According to SOGGA, LaZrCu (001) (Cmcm) (slab thickness = 12.3 Å) has an electronic density of states near the Fermi level (within about 0.2 eV) of 1.183 states/eV per atom.
According to PET-MAD-S 1.6 (machine-learned potential), a neutral Sr-on-Ba antisite in BaSrAl4 (F-43m) (24-atom cell, from the pure elements) has a formation energy of -0.17 eV.
According to r²SCAN, a neutral gallium vacancy (site 3 of 3) in Sr$_2$ZnGa$_4$Ge$_3$ (P-4m2) (30-atom simulation cell) has an electronic density of states near the Fermi level (within about 0.4 eV) of 0.267 states/eV per atom.
According to HSE06, CaAlSiH (11-20) (P3m1) (slab thickness = 4.1 Å) has a surface energy γ of 0.96 J/m2.